Relaxed structures from a DFT study of Ga on Si's site near the interface of Si3N4 on the polar faces of GaN

They can include metastable forms and reference structures, such as a clean host or a free molecule. Learned potentials proposed many of the starting structures, and made any amorphous part.

A periodic cell (Ga76H21N146Si49, charge +1), relaxed in r2SCAN:
292
Lattice="11.4786 0 0 -0.4415 11.4701 0 -0.2932 -0.2245 23.9293" pbc="T T T"
H 7.211 10.342 0.04
N 10.164 1.235 0.464
N 0.004 6.622 0.551
N 9.153 4.407 0.679
N 6.987 1.979 0.799
N 6.124 5.009 0.759
N 2.166 8.866 0.833
N 10.54 9.641 0.78
N 4.324 11.121 0.849
N 1.693 0.443 0.865
N 3.822 2.735 0.872
N 0.737 3.57 0.859
N 3.04 5.785 0.876
N 8.296 7.367 0.931
N 5.256 8.096 0.886
N 7.414 10.419 1.024
Ga 8.73 2.508 1.265
Ga 9.234 10.976 1.325
Ga 0.394 1.684 1.383
Ga 5.69 3.193 1.41
Ga 10.919 4.878 1.429
Ga 4.745 6.28 1.413
Ga 1.76 7.042 1.362
Ga 10.123 7.85 1.354
Ga 0.84 10.185 1.392
Ga 6.547 0.3 1.496
Ga 3.376 0.924 1.494
Ga 2.558 4.095 1.485
Ga 7.836 5.575 1.465
Ga 3.913 9.348 1.506
Ga 6.992 8.626 1.56
N 0.358 1.743 3.347
N 8.797 2.51 3.273
N 10.96 4.837 3.343
N 1.689 7.096 3.343
N 10.106 7.854 3.309
N 9.224 10.941 3.298
N 6.542 0.209 3.429
N 3.473 0.958 3.426
N 5.656 3.27 3.368
N 2.565 4.014 3.416
N 7.873 5.557 3.38
N 4.809 6.325 3.376
N 3.911 9.371 3.417
N 0.818 10.131 3.358
N 7.002 8.62 3.461
Ga 1.682 0.454 4.003
Ga 10.09 1.24 3.997
Ga 7.015 2.011 3.975
Ga 3.904 2.748 4.035
Ga 0.797 3.516 4.004
Ga 9.206 4.273 3.988
Ga 6.101 5.039 4.019
Ga 3.021 5.818 3.987
Ga -0.055 6.607 4.015
Ga 8.352 7.342 4.015
Ga 2.123 8.867 4.021
Ga 10.533 9.652 3.977
Ga 7.463 10.431 4.015
Ga 5.232 8.09 4.058
Ga 4.349 11.163 4.066
N 7.016 1.994 5.937
N 9.221 4.277 5.932
N 3.029 5.808 5.943
N 10.538 9.649 5.93
N 1.695 0.458 5.964
N 10.101 1.225 5.955
N 3.91 2.748 5.978
N 0.815 3.511 5.952
N 6.122 5.037 5.955
N -0.059 6.583 5.957
N 8.352 7.346 5.951
N 5.237 8.097 5.987
N 2.138 8.877 5.963
N 7.466 10.417 5.959
N 4.353 11.163 6.001
Ga 6.572 0.212 6.597
Ga 3.455 0.969 6.619
Ga 0.388 1.732 6.623
Ga 8.774 2.495 6.588
Ga 5.682 3.25 6.593
Ga 2.583 4.025 6.596
Ga 10.986 4.789 6.585
Ga 7.892 5.556 6.559
Ga 4.793 6.301 6.592
Ga 1.719 7.087 6.587
Ga 10.111 7.88 6.594
Ga 7.017 8.627 6.57
Ga 3.904 9.373 6.605
Ga 0.817 10.15 6.618
Ga 9.228 10.912 6.609
N 8.778 2.496 8.536
N 5.683 3.238 8.541
N 11.005 4.784 8.533
N 7.897 5.564 8.493
N 4.805 6.285 8.534
N 1.732 7.084 8.525
N 10.125 7.903 8.54
N 7.02 8.627 8.508
N 3.91 9.356 8.54
N 6.568 0.195 8.555
N 3.461 0.966 8.569
N 0.407 1.723 8.59
N 2.589 4.014 8.551
N 0.834 10.144 8.582
N 9.235 10.906 8.566
Ga 9.22 4.3 9.123
Ga 6.147 5.019 9.147
Ga -0.043 6.594 9.118
Ga 8.353 7.352 9.113
Ga 5.258 8.08 9.114
Ga 10.106 1.224 9.187
Ga 7.013 1.98 9.178
Ga 3.912 2.748 9.206
Ga 0.844 3.508 9.232
Ga 3.032 5.795 9.179
Ga 2.152 8.856 9.203
Ga 7.464 10.396 9.178
Ga 4.337 11.144 9.16
Ga 1.725 0.436 9.274
Ga 10.567 9.675 9.276
N 9.218 4.337 11.047
N -0.048 6.618 11.033
N 8.373 7.369 11.027
N 5.285 8.041 11.04
N 10.092 1.235 11.123
N 7.022 1.965 11.147
N 6.167 4.986 11.1
N 3.032 5.788 11.124
N 7.457 10.393 11.147
N 4.306 11.098 11.093
N 3.918 2.751 11.162
N 0.841 3.512 11.232
N 2.178 8.819 11.157
N 1.744 0.412 11.251
N 10.588 9.732 11.31
Ga 10.979 4.858 11.648
Ga 6.503 0.159 11.691
Ga 8.807 2.557 11.684
Ga 5.692 3.218 11.741
Ga 7.897 5.62 11.713
Ga 4.823 6.261 11.673
Ga 10.12 7.888 11.717
Ga 7.03 8.583 11.686
Ga 3.974 9.282 11.696
Ga 0.378 1.69 11.842
Ga 1.686 7.032 11.757
Ga 9.162 10.991 11.848
Ga 3.511 0.955 11.859
Ga 2.615 4.039 11.889
Ga 0.97 10.088 12
H 3.729 1.11 13.431
H 0.256 1.456 13.381
N 6.147 0.039 13.53
N 9.026 2.933 13.533
N 10.823 5.187 13.59
N 8.112 5.762 13.639
N 5.026 6.112 13.573
N 10.036 7.802 13.613
N 7.032 8.274 13.575
N 1.422 7.074 13.676
N 4.142 8.698 13.652
N 2.947 4.238 13.782
N 9.09 -0.013 13.904
N 5.601 3.151 13.871
H 0.008 4.508 13.993
H 4.298 9.641 14.041
N 1.66 9.744 13.961
H 6.567 3.439 14.08
Si 9.187 4.555 14.075
Si 8.443 7.415 14.142
Si 5.544 7.618 14.188
Si 4.557 4.646 14.297
Si -0.189 6.82 14.26
Si 2.494 8.234 14.35
H 0.431 2.573 14.426
H 9.373 10.939 14.452
Si 5.696 1.377 14.569
Si 7.022 11.198 14.568
Si 8.914 1.701 14.695
N 0.542 3.316 15.121
N 7.331 1.395 15.258
Si 2.136 3.868 15.251
Si 1.007 10.486 15.296
N 1.627 0.711 15.558
N 9.22 4.271 15.739
N 10.752 10.581 15.675
N 8.524 7.889 15.84
N 4.739 0.556 15.888
N 10.148 1.762 15.927
N 3.317 2.805 15.938
N 3.105 7.601 15.863
N 5.783 7.697 15.905
N 6.686 10.232 15.902
N 4.596 4.951 16.009
N -0.385 6.786 16.023
Si 10.631 3.401 16.169
Si -0.03 0.731 16.269
Si 3.099 1.198 16.303
N 1.841 5.195 16.348
H 9.05 5.05 16.362
Si 7.112 8.641 16.415
Si 3.29 6.018 16.543
Si 5.363 10.939 16.845
Si 9.816 7.581 16.909
Si 4.451 8.025 16.893
N 1.329 9.772 16.869
Si 4.41 3.55 17.041
H 6.305 2.215 17.082
Si 0.449 5.729 17.177
Si -0.287 10.105 17.293
N 4.362 9.638 17.387
N 11.055 4.185 17.609
N 5.579 2.484 17.75
H 6.778 6.072 17.803
N -0.041 0.26 18.018
N 2.655 1.303 17.975
N 3.976 6.691 18.028
N 10.305 8.899 17.983
N 9.371 6.422 18.09
N 7.153 8.843 18.123
Ga 2.635 9.479 18.078
N 6.844 0.188 18.166
H 1.895 0.678 18.235
N 3.396 4.062 18.326
H 8.762 2.056 18.584
N 0.586 6.746 18.625
Si 7.877 5.995 18.779
Si 7.418 10.432 18.83
Si 2.636 2.689 18.992
Si 9.998 3.872 19.014
Si 5.87 1.302 19.136
N 9.646 2.181 19.074
N 8.286 4.402 19.285
Si 3.918 5.422 19.279
Si 10.422 0.701 19.41
Si 10.534 6.506 19.383
N 9.026 10.707 19.451
Si 6.522 8.223 19.67
N 2.101 8.796 19.726
Si 10.112 9.286 19.681
N 4.917 -0.043 19.957
N 1.213 2.937 19.966
Si 1.602 7.172 20.042
N 5.367 4.742 20.084
N 10.849 4.944 20.064
N 4.923 8.418 20.114
N 3.736 2.295 20.218
N 2.435 5.66 20.242
N 7.415 6.88 20.222
N 9.854 7.755 20.337
N 6.865 9.808 20.326
N 6.4 2.385 20.412
Si 7.06 3.991 20.388
N 2.103 0.266 20.601
Si 1.014 4.565 20.606
Si 4.905 3.259 20.849
N -0.115 9.865 20.779
Si 3.724 0.733 20.86
Si 4.669 9.885 20.884
Si 1.637 10.029 20.859
Si 1.101 1.568 21.106
N 10.964 0.932 21.16
H -0.494 10.725 21.203
Si 8.633 7.354 21.471
N 0.667 7.294 21.609
H 0.149 8.172 21.553
N 3.122 9.937 21.877
Si 7.272 10.125 21.964
N 7.318 4.295 22.133
N 8.366 0.294 22.193
N 0.696 4.789 22.319
N 9.488 6.009 22.364
N 8.168 8.729 22.353
N 5.549 10.258 22.398
H 7.563 0.833 22.539
N 4.082 0.982 22.519
Si 9.789 1.259 22.529
N 10.08 3.019 22.534
N 4.512 3.64 22.464
H 5.467 6.132 22.514
N 1.649 2.297 22.574
Si -0.222 6.201 22.672
Si 8.918 4.378 22.829
Si 5.77 4.751 22.941
Si 3.4 2.431 23.088
Si 0.337 3.333 23.073
Si 4.077 10.9 23.056
H 1.947 8.643 23.742
H 10.187 9.402 23.688
H 7.95 7.29 23.849
H 4.995 7.918 23.795

A periodic cell (Ga76H21N146Si49, charge -1), relaxed in r2SCAN:
292
Lattice="11.4786 0 0 -0.4415 11.4701 0 -0.2932 -0.2245 23.9293" pbc="T T T"
H 7.223 10.322 0.028
N 10.161 1.232 0.451
N 0.02 6.617 0.569
N 9.175 4.402 0.696
N 1.688 0.434 0.849
N 6.994 1.97 0.807
N 3.836 2.722 0.845
N 0.756 3.563 0.848
N 6.126 4.986 0.763
N 2.167 8.858 0.833
N 10.539 9.633 0.783
N 4.313 11.106 0.806
N 3.052 5.78 0.87
N 8.299 7.358 0.929
N 5.261 8.085 0.892
N 7.417 10.41 1.015
Ga 8.74 2.499 1.253
Ga 9.233 10.973 1.312
Ga 0.401 1.677 1.363
Ga 5.69 3.178 1.406
Ga 10.942 4.87 1.429
Ga 4.749 6.266 1.409
Ga 1.778 7.032 1.365
Ga 10.13 7.839 1.351
Ga 0.841 10.183 1.384
Ga 6.533 0.281 1.462
Ga 3.374 0.909 1.458
Ga 2.577 4.088 1.466
Ga 7.839 5.563 1.459
Ga 3.916 9.346 1.491
Ga 6.996 8.62 1.554
N 0.357 1.742 3.341
N 8.797 2.506 3.274
N 10.966 4.832 3.348
N 10.105 7.849 3.313
N 9.222 10.939 3.295
N 6.536 0.201 3.412
N 3.474 0.953 3.409
N 5.654 3.264 3.369
N 2.569 4.005 3.409
N 7.874 5.552 3.38
N 4.815 6.321 3.381
N 1.692 7.092 3.352
N 3.91 9.368 3.411
N 0.816 10.125 3.36
N 7.002 8.616 3.46
Ga 1.683 0.452 3.988
Ga 10.092 1.238 3.993
Ga 7.014 2.002 3.963
Ga 3.902 2.739 4.029
Ga 0.803 3.51 4
Ga 9.209 4.269 3.985
Ga 6.101 5.033 4.019
Ga 3.025 5.81 3.98
Ga -0.052 6.604 4.016
Ga 8.35 7.338 4.015
Ga 2.122 8.864 4.02
Ga 10.531 9.649 3.974
Ga 7.46 10.43 4.006
Ga 5.23 8.086 4.055
Ga 4.345 11.161 4.056
N 7.01 1.992 5.932
N 9.216 4.277 5.934
N 3.025 5.807 5.943
N 10.531 9.65 5.932
N 1.69 0.459 5.959
N 10.095 1.226 5.955
N 3.905 2.746 5.977
N 0.812 3.512 5.954
N 6.118 5.035 5.959
N -0.064 6.585 5.961
N 8.346 7.346 5.954
N 5.23 8.098 5.987
N 2.133 8.878 5.966
N 7.459 10.417 5.956
N 4.346 11.163 5.997
Ga 6.564 0.212 6.599
Ga 3.449 0.968 6.622
Ga 0.383 1.734 6.625
Ga 8.766 2.495 6.589
Ga 5.676 3.247 6.595
Ga 2.58 4.026 6.601
Ga 10.982 4.79 6.591
Ga 7.886 5.556 6.564
Ga 4.787 6.301 6.597
Ga 1.716 7.087 6.591
Ga 10.106 7.881 6.599
Ga 7.008 8.628 6.575
Ga 3.898 9.374 6.609
Ga 0.811 10.153 6.62
Ga 9.22 10.913 6.612
N 8.764 2.5 8.538
N 5.672 3.239 8.542
N 10.998 4.791 8.538
N 7.885 5.568 8.498
N 4.794 6.288 8.539
N 1.723 7.089 8.528
N 10.115 7.909 8.544
N 7.006 8.631 8.514
N 3.9 9.36 8.543
N 6.555 0.198 8.556
N 3.451 0.97 8.573
N 0.394 1.731 8.593
N 2.583 4.02 8.556
N 0.821 10.15 8.584
N 9.222 10.912 8.568
Ga 9.211 4.304 9.13
Ga -0.05 6.603 9.134
Ga 8.342 7.357 9.121
Ga 5.243 8.083 9.133
Ga 10.092 1.23 9.198
Ga 6.999 1.982 9.192
Ga 3.903 2.752 9.222
Ga 0.839 3.517 9.245
Ga 6.134 5.019 9.161
Ga 3.02 5.802 9.199
Ga 2.141 8.862 9.217
Ga 7.451 10.401 9.191
Ga 4.326 11.145 9.176
Ga 1.712 0.443 9.283
Ga 10.553 9.683 9.29
N 9.206 4.345 11.049
N -0.057 6.635 11.045
N 8.357 7.378 11.031
N 10.071 1.247 11.132
N 6.15 4.985 11.107
N 3.015 5.802 11.139
N 5.263 8.044 11.057
N 4.289 11.099 11.105
N 7.002 1.966 11.155
N 3.903 2.759 11.172
N 0.836 3.531 11.238
N 2.159 8.833 11.16
N 7.439 10.399 11.153
N 1.722 0.428 11.252
N 10.563 9.745 11.313
Ga 6.485 0.159 11.719
Ga 8.783 2.569 11.699
Ga 10.969 4.872 11.658
Ga 7.879 5.628 11.72
Ga 4.806 6.257 11.707
Ga 10.103 7.9 11.736
Ga 7.01 8.588 11.701
Ga 3.949 9.283 11.739
Ga 5.674 3.219 11.784
Ga 1.678 7.054 11.803
Ga 3.491 0.96 11.867
Ga 0.362 1.71 11.85
Ga 2.613 4.056 11.932
Ga 9.137 11.005 11.88
Ga 0.947 10.101 12.02
H 3.723 1.101 13.437
H 0.223 1.517 13.385
N 8.96 2.958 13.546
N 6.126 0.011 13.55
N 10.805 5.202 13.586
N 8.094 5.778 13.631
N 5.028 6.105 13.596
N 10.009 7.818 13.63
N 7.004 8.283 13.582
N 1.401 7.126 13.705
N 4.093 8.697 13.682
N 2.96 4.275 13.804
N 9.048 0.005 13.914
N 5.589 3.135 13.869
N 1.572 9.809 13.921
H -0.005 4.535 14.006
H 6.56 3.39 14.087
Si 9.164 4.578 14.083
H 4.279 9.627 14.091
Si 8.414 7.423 14.155
Si 5.513 7.617 14.197
Si -0.2 6.841 14.27
Si 4.564 4.658 14.36
Si 2.42 8.318 14.448
H 0.454 2.65 14.458
H 9.352 10.987 14.485
Si 5.633 1.331 14.598
Si 6.992 11.175 14.613
Si 8.858 1.719 14.707
N 0.558 3.397 15.148
Si 0.877 10.559 15.235
N 7.285 1.377 15.285
Si 2.181 3.898 15.275
N 1.53 0.779 15.493
N 10.624 10.662 15.632
N 9.215 4.33 15.749
N 4.685 0.46 15.904
N 10.111 1.841 15.907
N 3.365 2.724 15.855
N 5.734 7.64 15.899
N 8.489 7.852 15.859
N 6.655 10.182 15.928
N -0.376 6.784 16.024
N 2.895 7.935 16.033
N 4.712 4.824 16.09
Si 10.626 3.461 16.178
Si -0.092 0.794 16.268
Si 3.027 1.152 16.274
H 9.054 5.12 16.361
N 1.948 5.233 16.407
Si 7.059 8.584 16.452
N 1.199 9.938 16.812
Si 9.813 7.577 16.912
Si 4.371 7.953 16.855
Si 5.314 10.848 16.913
Si 4.529 3.337 16.989
H 6.418 2.06 17.082
Si 3.45 5.416 17.193
Si 0.515 5.756 17.171
Si -0.402 10.169 17.252
N 4.398 9.546 17.53
N 11.078 4.204 17.623
N 5.687 2.356 17.734
H 6.813 6.044 17.846
Ga 2.5 9.161 17.757
N 2.594 1.331 17.929
N -0.157 0.293 17.989
N 10.273 8.914 17.963
N 9.403 6.416 18.094
N 4.058 6.711 18.102
N 6.883 0.127 18.188
N 3.488 4.005 18.2
N 7.137 8.757 18.168
H 2.046 0.589 18.341
H 8.759 2.122 18.617
N 0.619 6.743 18.62
Si 7.929 5.987 18.802
Si 2.669 2.722 18.93
Si 7.388 10.353 18.893
N 9.642 2.196 19.119
Si 10.06 3.878 19.055
Si 5.92 1.257 19.159
N 8.35 4.417 19.343
Si 10.367 0.676 19.408
Si 10.572 6.499 19.376
N 8.988 10.669 19.534
N 2.076 8.814 19.586
Si 6.502 8.125 19.717
Si 10.124 9.294 19.679
Si 4.262 6.283 19.817
N 4.974 -0.082 19.974
N 1.295 3.011 19.969
Si 1.587 7.25 20.041
N 3.797 2.29 20.131
N 10.924 4.963 20.089
N 5.423 4.897 20.173
N 2.558 5.836 20.314
N 7.499 6.856 20.256
N 9.911 7.753 20.329
N 4.898 7.92 20.296
N 6.642 9.749 20.328
N 6.388 2.465 20.379
Si 7.104 4.03 20.436
N 2.138 0.296 20.553
Si 1.123 4.636 20.624
N -0.075 9.886 20.731
Si 1.684 10.041 20.729
Si 3.773 0.73 20.812
Si 4.883 3.364 20.755
Si 4.777 9.726 20.833
N 10.983 0.954 21.137
Si 1.131 1.591 21.063
H -0.448 10.723 21.19
Si 8.696 7.364 21.474
N 0.681 7.343 21.645
H 0.15 8.216 21.594
N 3.148 9.887 21.781
Si 7.27 10.087 21.921
N 8.368 0.28 22.157
N 7.354 4.292 22.181
N 0.759 4.813 22.338
N 8.213 8.737 22.332
N 4.505 3.646 22.416
N 9.531 6.014 22.384
N 5.552 10.154 22.43
H 7.566 0.814 22.512
N 4.096 0.953 22.488
Si 9.802 1.259 22.493
N 10.108 3.029 22.537
N 1.671 2.296 22.551
H 5.496 6.129 22.568
Si -0.184 6.215 22.678
Si 8.956 4.388 22.844
Si 5.78 4.727 22.936
Si 3.426 2.411 23.05
Si 4.074 10.844 22.986
Si 0.372 3.34 23.054
H 1.937 8.632 23.74
H 10.174 9.39 23.69
H 7.958 7.29 23.847
H 5.005 7.919 23.801

A periodic cell (Ga76H21N146Si49, net moment 1 μB), relaxed in r2SCAN:
292
Lattice="11.4786 0 0 -0.4415 11.4701 0 -0.2932 -0.2245 23.9293" pbc="T T T"
H 7.218 10.316 0.026
N 10.164 1.227 0.45
N 0.015 6.6 0.593
N 9.176 4.397 0.697
N 1.69 0.427 0.841
N 6.994 1.964 0.801
N 3.842 2.719 0.844
N 6.127 4.983 0.768
N 2.165 8.85 0.839
N 10.54 9.625 0.787
N 4.314 11.098 0.801
N 0.757 3.553 0.852
N 3.05 5.775 0.864
N 8.301 7.353 0.928
N 5.26 8.079 0.894
N 7.418 10.403 1.013
Ga 8.738 2.492 1.26
Ga 9.234 10.966 1.315
Ga 0.404 1.667 1.37
Ga 5.694 3.171 1.413
Ga 10.941 4.854 1.445
Ga 4.745 6.262 1.416
Ga 1.781 7.025 1.38
Ga 10.127 7.836 1.367
Ga 0.842 10.179 1.388
Ga 6.535 0.276 1.465
Ga 3.374 0.904 1.458
Ga 2.581 4.084 1.47
Ga 7.841 5.559 1.466
Ga 3.915 9.34 1.494
Ga 6.995 8.614 1.557
N 0.357 1.737 3.343
N 8.797 2.502 3.274
N 10.104 7.845 3.321
N 9.221 10.935 3.296
N 6.536 0.198 3.411
N 3.474 0.949 3.407
N 5.656 3.26 3.371
N 2.57 4.002 3.411
N 10.965 4.825 3.357
N 7.874 5.548 3.384
N 4.813 6.316 3.384
N 1.692 7.087 3.359
N 3.909 9.364 3.413
N 0.815 10.121 3.362
N 7.002 8.611 3.461
Ga 1.684 0.447 3.991
Ga 10.092 1.233 3.994
Ga 7.014 1.997 3.966
Ga 3.902 2.734 4.03
Ga 0.805 3.504 4.005
Ga 9.207 4.264 3.991
Ga 6.101 5.03 4.021
Ga 3.024 5.805 3.988
Ga -0.053 6.599 4.023
Ga 8.349 7.334 4.021
Ga 2.122 8.861 4.024
Ga 10.532 9.647 3.978
Ga 7.459 10.425 4.008
Ga 5.229 8.083 4.057
Ga 4.344 11.157 4.057
N 7.009 1.989 5.933
N 9.215 4.275 5.938
N 3.023 5.805 5.949
N 10.531 9.648 5.935
N 1.69 0.457 5.96
N 10.095 1.224 5.956
N 3.904 2.744 5.978
N 0.812 3.51 5.957
N 6.116 5.034 5.961
N -0.065 6.583 5.966
N 8.344 7.345 5.958
N 5.228 8.096 5.989
N 2.131 8.876 5.97
N 7.457 10.414 5.957
N 4.345 11.16 5.998
Ga 6.563 0.209 6.597
Ga 3.448 0.966 6.62
Ga 0.383 1.731 6.625
Ga 8.766 2.493 6.587
Ga 5.675 3.245 6.593
Ga 2.579 4.024 6.602
Ga 10.982 4.788 6.592
Ga 7.884 5.555 6.565
Ga 4.786 6.301 6.599
Ga 1.714 7.086 6.594
Ga 10.104 7.88 6.601
Ga 7.006 8.626 6.575
Ga 3.896 9.371 6.609
Ga 0.81 10.152 6.621
Ga 9.219 10.912 6.61
N 8.764 2.5 8.536
N 5.671 3.24 8.541
N 10.997 4.793 8.541
N 7.882 5.569 8.5
N 4.792 6.29 8.542
N 1.72 7.09 8.534
N 10.111 7.909 8.548
N 7.001 8.63 8.515
N 3.896 9.358 8.546
N 6.553 0.197 8.556
N 3.449 0.97 8.572
N 0.395 1.731 8.594
N 2.581 4.02 8.558
N 0.82 10.152 8.589
N 9.22 10.913 8.567
Ga 9.209 4.305 9.124
Ga -0.053 6.605 9.133
Ga 8.338 7.359 9.12
Ga 5.239 8.084 9.134
Ga 10.093 1.231 9.191
Ga 6.998 1.982 9.183
Ga 3.902 2.752 9.214
Ga 0.838 3.516 9.24
Ga 6.131 5.02 9.156
Ga 3.018 5.802 9.196
Ga 2.137 8.863 9.218
Ga 7.45 10.399 9.184
Ga 4.323 11.144 9.167
Ga 1.712 0.445 9.282
Ga 10.55 9.684 9.285
N 9.204 4.348 11.045
N 8.348 7.383 11.034
N 10.074 1.252 11.127
N 7.001 1.966 11.149
N 6.145 4.989 11.105
N 3.011 5.803 11.14
N -0.061 6.64 11.051
N 5.253 8.048 11.066
N 7.44 10.395 11.148
N 4.284 11.099 11.1
N 3.903 2.758 11.167
N 0.834 3.533 11.237
N 2.15 8.837 11.169
N 1.726 0.433 11.261
N 10.56 9.748 11.312
Ga 10.965 4.873 11.646
Ga 6.486 0.157 11.695
Ga 8.782 2.571 11.686
Ga 7.875 5.628 11.708
Ga 4.802 6.257 11.704
Ga 10.094 7.906 11.731
Ga 7.001 8.591 11.703
Ga 3.94 9.287 11.731
Ga 0.36 1.715 11.849
Ga 5.675 3.221 11.77
Ga 1.677 7.053 11.796
Ga 3.499 0.965 11.858
Ga 2.612 4.054 11.917
Ga 9.137 11.011 11.864
Ga 0.934 10.109 12.012
H 3.791 1.115 13.438
H 0.226 1.519 13.388
N 6.126 -0.014 13.526
N 8.958 2.965 13.535
N 10.801 5.205 13.581
N 8.083 5.776 13.623
N 5.01 6.105 13.601
N 9.994 7.822 13.632
N 6.981 8.28 13.592
N 1.402 7.123 13.715
N 4.067 8.698 13.707
N 2.965 4.255 13.793
N 9.056 0.019 13.883
N 5.59 3.134 13.857
N 1.542 9.809 13.937
H -0.006 4.54 13.993
H 6.561 3.383 14.08
Si 9.156 4.58 14.071
Si 8.395 7.416 14.145
H 4.269 9.633 14.094
Si 5.487 7.614 14.205
Si -0.212 6.842 14.252
H 0.442 2.652 14.431
Si 4.566 4.647 14.35
Si 2.395 8.344 14.424
Si 5.62 1.319 14.549
H 9.358 11.005 14.466
Si 7.006 11.177 14.571
Si 8.851 1.721 14.684
N 0.558 3.38 15.144
N 7.274 1.373 15.252
Si 2.187 3.874 15.253
Si 0.847 10.517 15.274
N 1.541 0.729 15.531
N 10.586 10.688 15.623
N 9.213 4.339 15.74
N 4.701 0.452 15.889
N 10.098 1.844 15.893
N 3.358 2.703 15.855
N 5.668 7.665 15.913
N 8.455 7.827 15.859
N 6.706 10.2 15.905
N -0.374 6.79 16.014
N 4.712 4.812 16.087
N 2.847 7.985 16.072
Si 10.613 3.454 16.157
Si -0.092 0.813 16.257
Si 3.041 1.125 16.286
H 9.048 5.128 16.35
N 1.962 5.237 16.37
Si 7.025 8.587 16.431
Si 9.792 7.578 16.89
Si 4.328 8.009 16.914
N 1.12 9.866 16.86
Si 5.393 10.916 16.872
Si 4.524 3.323 16.98
H 6.433 2.085 17.075
Si 0.502 5.699 17.12
Si 3.457 5.397 17.184
Si -0.486 10.203 17.248
N 4.449 9.615 17.517
N 11.089 4.195 17.601
N 5.69 2.355 17.725
Ga 1.796 8.426 17.719
H 6.854 6.045 17.843
N 2.627 1.313 17.938
N -0.186 0.32 17.98
N 10.219 8.923 17.959
N 9.437 6.421 18.087
N 4.001 6.725 18.103
N 6.903 0.148 18.183
N 3.479 4 18.194
N 7.076 8.78 18.152
H 2.195 0.519 18.389
N 0.707 6.82 18.519
H 8.75 2.178 18.711
Si 7.964 5.997 18.809
Si 2.676 2.707 18.933
Si 7.392 10.367 18.894
N 9.669 2.233 19.144
Si 10.097 3.908 19.059
Si 5.923 1.271 19.159
Si 10.634 6.564 19.327
Si 10.372 0.699 19.416
N 8.393 4.441 19.37
N 8.989 10.685 19.536
N 2.07 8.745 19.616
Si 6.513 8.131 19.724
Si 10.123 9.316 19.691
Si 4.278 6.282 19.818
N 5.002 -0.069 19.976
N 1.301 3.004 19.971
N 11.021 5.037 20.02
N 3.82 2.293 20.125
N 5.434 4.909 20.154
N 7.535 6.882 20.245
Si 1.643 7.242 20.244
N 9.965 7.761 20.329
N 4.907 7.921 20.28
N 6.655 9.754 20.327
N 6.408 2.483 20.366
Si 7.128 4.041 20.443
N 2.579 5.814 20.372
N 2.156 0.3 20.539
Si 1.151 4.618 20.645
N -0.056 9.901 20.709
Si 1.703 10.046 20.69
Si 3.792 0.732 20.813
Si 4.899 3.374 20.751
Si 4.79 9.742 20.83
N 10.995 0.947 21.143
Si 1.142 1.582 21.069
H -0.418 10.748 21.164
Si 8.734 7.367 21.471
N 0.699 7.356 21.748
H 0.18 8.236 21.67
N 3.163 9.891 21.751
Si 7.286 10.091 21.924
N 8.373 0.284 22.154
N 7.358 4.301 22.182
N 0.75 4.803 22.341
N 8.249 8.748 22.312
N 4.516 3.648 22.41
N 9.546 6.004 22.374
N 5.562 10.149 22.426
H 7.573 0.813 22.524
N 4.106 0.952 22.487
Si 9.807 1.254 22.505
N 1.683 2.295 22.549
N 10.113 3.026 22.529
H 5.499 6.126 22.568
Si -0.19 6.195 22.727
Si 8.959 4.381 22.852
Si 5.784 4.727 22.949
Si 4.082 10.841 22.986
Si 3.438 2.41 23.053
Si 0.375 3.328 23.062
H 1.931 8.619 23.747
H 10.171 9.382 23.695
H 7.961 7.277 23.845
H 5.004 7.91 23.803
